Computed values

Calculations on cubic Hg3Sb2P4 (P-43m) with PBEsol yield a calculated band gap of 0.00 eV. Calculations on orthorhombic titanium monoboride (Pnma) (+6.75% shear strain between [100] and [001]) with PBE yield a mean distance to the nearest neighbour of 2.071 Å, a shortest distance from B to its first shell of neighbours of 1.806 Å and a longest distance from B to its first shell of neighbours of 1.813 Å. Calculations on hexagonal Na5LiSe6 (P-62m) (+1.6% uniaxial strain along [001]) with PBEsol yield a mean transverse strain of -0.427 %. With MACE-MPA-0 (machine-learned potential), we obtain for monoclinic ZrTiGe4O12 (C2) (remark: without LO-TO splitting) a highest zone-center phonon frequency of 855 cm⁻¹.